Calculated properties

Formula; Symmetry; System; Method; Remark; Result
c-silicon; -; Te at a substitutional site neighboring Zn at a substitutional site, charge 0, atom: Te with 3 Si at 2.59 Å and 1 Zn at 2.67 Å, part of the defect; r2SCAN ΔSCF; "such values missed their lab check, which had only other elements; one k-point can split like atoms by about 0.3 eV"; "Te 3d XPS chemical shift vs. Te on the Si site (q = +2) -1.01 eV; Te 3d initial-state CLS vs. Te_Si (q = +2) -1.09 eV; final-state contribution to the Te 3d core-level shift relative to Te on the Si site in charge state +2 0.08 eV"
zinc blende cadmium telluride; F4̄3m, cubic; In-on-Cd substitution neighboring a Te vacancy, charge -1, atom: Te with 3 Cd at 2.80 to 2.83 Å and 1 In at 3.10 Å, 3.1 Å from the defect; r2SCAN ΔSCF; such values missed their lab check, which had only other elements; "Te 3d BE shift vs. pristine crystal -0.49 eV; initial-state contribution to the Te 3d core-level shift relative to the perfect crystal -0.43 eV; core-hole screening component of the tellurium 3d XPS chemical shift vs. the defect-free crystal -0.06 eV"